formula; space group; case; theory; remark; result
Sc2H2O2SeS; Pm; -; LDA; doubtful: it includes the strain energy of another functional's geometry; formation energy per atom -2.10 eV atom⁻¹
YNi2SiP; Fmm2; -; r2SCAN; -; calculated band gap 0.00 eV
Cd2Sn2AsP2Sb; C2, No. 5; -; r2SCAN; -; volume 28.4 Å³/atom
AlGe; Cm, No. 8; -; optPBE-vdW; -; "D(E) averaged from about 0.2 eV below to about 0.2 eV above EF 0.213 states/eV per atom; Fermi-surface average of vF 10.06 10⁵ m/s"
Ta2Ti2GeSi; P4mm, No. 99; at the lattice parameters of Zr2Ti2GeSi; HSE06; without LO-TO splitting; maximum zone-center phonon frequency (no LO-TO splitting) 366 cm⁻¹
Rb2AuH5; I4mm, No. 107; -; PBEsol+D3; without LO-TO splitting; maximum zone-center phonon frequency (no LO-TO splitting) 2031 cm⁻¹
MgAg2GeS4; I-4; -; PBEsol; -; wavenumber of the lowest-lying optical phonon at the Brillouin zone centre (negative if imaginary) 30.47 cm⁻¹
RaSrSTe; R3m; +3% uniaxial strain along [0001]; PBEsol; -; total (electronic + ionic) dielectric constant 13.7
NaAgAlF6; C2, No. 5; -; SOGGA; -; volume 13.3 Å³/atom
FeGa; Cmcm, No. 63; -; r2SCAN; not the ground state; "density ρ 7.881 g/cm3; average nearest-neighbor distance 2.435 Å; a-axis lattice constant 2.641 Å; b 9.432 Å; lattice parameter c 4.248 Å; average distance from the Fe site to its 11 nearest neighbors 2.680 Å"
Mg5Se3Te2; Imm2; -; MS0; -; formation energy per atom -1.21 eV atom⁻¹
TiCuGaAl; Pmmm, No. 47; -; PBEsol; -; bulk modulus 130 GPa
Zn6SSe5; P3m1, No. 156; -; PET-OMat-S (machine-learned potential); -; volume 23.1 Å³/atom
TaAu; P4/nmm, No. 129; ε_[100] = +1.2%, uniaxial; EAM (force field); -; "strain energy per atom 0.805 meV atom⁻¹; uniaxial stress (tension positive) 1.150 GPa"
Ni2SnSb; P-6m2; -; LDA; -; "D(E) averaged from about 0.2 eV below to about 0.2 eV above EF 0.485 states/eV per atom; Fermi-surface average of vF 6.636 10⁵ m/s"
Ta2TiMoP4; P3m1, No. 156; -; r2SCAN; -; volume 15.3 Å³/atom